Simulation summary

We ran r2SCAN on PtGe2O6 (space group P21/c) and found that its density is 8.18 g/cm³, its energy above competing phases is -1 meV/atom and its cohesive energy is 4.81 eV/atom. When LiTi2N3 (space group #63) is calculated with HSE06, the calculated band gap is 0.72 eV.